{"compound": "MgHgZn₂Te₄", "space_group": "P-4m2", "system": "-0.75% uniaxial strain along [100]", "method": "PBE", "unit cell dimension c [Å]": 12.88, "mass per unit volume [g/cm^3]": 5.555, "nearest-neighbor distance averaged over all atoms [Å]": 2.727, "minimum distance from Zn to its nearest neighbors [Å]": 2.687, "longest Zn–neighbour distance in the first coordination sphere [Å]": 2.703, "mean ε_trans [%]": 0.220}
{"compound": "rock-salt hafnium(III) nitride", "space_group": "Fm-3m", "system": "at 6 GPa", "method": "PBEsol", "unit-cell edge length a [Å]": 4.467, "mass per unit volume [g/cm^3]": 14.34, "nearest-neighbor distance averaged over all atoms [Å]": 2.234, "minimum distance from Hf to its nearest neighbors [Å]": 2.234, "longest Hf–neighbour distance in the first coordination sphere [Å]": 2.234, "(V − V0)/V0 [%]": -1.961, "experimental value": "HfN (cubic, Fm-3m) at ambient pressure: density 13.7 g/cm³ (approximate); HfN (fcc, Fm-3m) at ambient pressure: a = 4.52 Å"}
{"compound": "CsKTeCl₆", "space_group": "F-43m", "method": "PBEsol", "remark": "doubtful: it includes the strain energy of another functional's geometry", "E_f [eV per atom]": -1.33}
{"compound": "TiZr₂Al", "space_group": "R-3m", "system": "+1.6% uniaxial strain along [11-20]", "method": "PBE", "mean ε_trans [%]": -0.571}